Formula, Space group, System, Functional, Result
Co3Au3Sn2, Amm2, -3% uniaxial strain along [100], PBEsol, density 12.82 g/cm³; mean distance to the nearest neighbour 2.565 Å; shortest distance from Sn to its first shell of neighbours 2.598 Å; longest distance from Sn to its first shell of neighbours 2.920 Å
NbMoN2, P-3m1, at 5 GPa, LDA, volume 9.9 Å³/atom